Q: What does DFT (LDA) give for the magnesium zinc yttrium silicide MgZnYSi2 (Pmmm) (remark: doubtful: the cell and its end members may not have kept one structure)?
A: The energy of mixing from Mg2YSi2 and Zn2YSi2 in the P4/mmm structure is -16.64 meV/atom.

Q: What does DFT-PBEsol give for the magnesium zinc yttrium silicide Mg3ZnY2Si4 (Fmmm) (remark: doubtful: the cell and its end members may not have kept one structure)?
A: The energy of mixing from Mg2YSi2 and Zn2YSi2 in the P4/mmm structure is 2.979 meV/atom.